KNaTaNbO6 (space group Pmmm)
functional: MACE-MPA-0 (machine-learned potential)
formation energy per atom: -2.69 eV/atom

PbGe (space group F-43m, cubic), neutral Ge-site vacancy (VGe), 32-atom cell, Ge-rich
functional: MACE-MPA-0 (machine-learned potential)
E_f: -0.10 eV

Sn3GeSi8 (space group C2, monoclinic)
functional: PET-OMAD-S (machine-learned potential)
V/N: 23.4 A^3/atom

CoNiGeSi (space group P21), (100) surface, 13.7 Å film
functional: r²SCAN
remark: doubtful: it includes the strain energy of another functional's geometry
surface energy: 1.25 J/m^2

TiFe, (110) thin film, about 12 Å thick, with Zn for the outermost Fe
functional: AM05
workfunction: 4.31 eV

(11-20)-oriented PbSb2O6-type calcium metaantimonate surface, 5.3 Å film
functional: HSE06@PBE
calculated Eg (direct): 3.597 eV

LiI (lithium iodide) (space group Fm-3m, cubic), (001) face, 11.8 Å film
functional: HSE06@PBE
ionization energy: 6.61 eV
lab value: LiI (Fm-3m): ionisation energy = 7.3 eV (photoemission threshold)

TiMo (space group Cmmm), (100) surface, 6.4 Å film
functional: GGA-PBE
density of states N(E) averaged over approximately EF ± 0.2 eV: 1.521 states/eV per atom

Ti2Nb3CN4 (space group Immm), (010) surface, 6.5 Å film
functional: GGA-PBEsol
workfunction: 3.12 eV

CdHgSeTe (space group P3m1, trigonal)
functional: Stillinger-Weber (force field)
VRH shear modulus G: 20.36 GPa
Hill-averaged Young's modulus: 53.35 GPa
elastic tensor component C11: 74.38 GPa
elastic tensor component C12: 33.24 GPa
elastic tensor component C13: 31.49 GPa
elastic tensor component C33: 80.99 GPa

TiSiO4 (titanium orthosilicate) (space group Cmmm, orthorhombic)
functional: GGA-PBE
remark: doubtful
average high-frequency dielectric constant: 5.736
zero-frequency electronic refractive index (directional average): 2.395

Cd2NF (space group R-3m), (11-20) surface, 6.9 Å film
functional: RPBE
remark: doubtful: it includes the strain energy of another functional's geometry
surface energy: 0.88 J/m^2

ZrSiSe (zirconium silicon selenide) (space group P4/nmm, tetragonal), (100) face, 7.2 Å film
functional: r²SCAN
calculated Eg: 0.20 eV

delta′-NbN (space group P63/mmc), (10-10) surface, 7.8 Å film
functional: GGA-PBE
density of states N(E) averaged over approximately EF ± 0.2 eV: 0.472 states/eV per atom

TiO2 (titania) (space group P3_121, trigonal), neutral Ti-site vacancy (VTi), 27-atom cell
functional: GGA-PBEsol
total magnetic moment per cell: 2 μB
largest atomic spin magnetic moment: 0.379 μB

dreyerite (bismuth orthovanadate)
functional: HSE
calculated Eg: 3.68 eV